Calculated properties

Within DFT-r2SCAN, O-site N (NO) in monoclinic hafnium oxide (O site with 3 Hf ligands, mean bond length 2.08 Å, net spin moment 0 μB when the charge is +5 and 1 μB when it is +4) (remark: it has rearranged away from the named sites; a lower electronic state was found; an unsure charge correction; one charge would lose its carrier to a band; such values missed their lab check) is found to have an emission FWHM at 0 K for electron capture in charge state +5 of 0.56 eV.
Ir on Si's site in 4H-SiC (P63mc) (on the hexagonal site of Si, net spin 1 μB at charge 0 and 2 μB at charge -1) was studied in DD-r2SCAN (remark: such values missed their lab check), where its emission FWHM at 0 K for electron capture in charge state 0 equals 0.37 eV and its full width at half maximum of the emission band at 0 K for hole capture at charge -1 equals 0.36 eV.
The Tc interstitial (Tc_{i}) in silicon-I (spin-polarized, total moment 1 μB at charge state 0 and 2 μB at charge state -1) was studied in DFT-r2SCAN (remark: such values missed their lab check), where its emission FWHM at 0 K for electron capture in charge state 0 equals 0.05 eV and its full width at half maximum of the emission band at 0 K for hole capture at charge -1 equals 0.05 eV.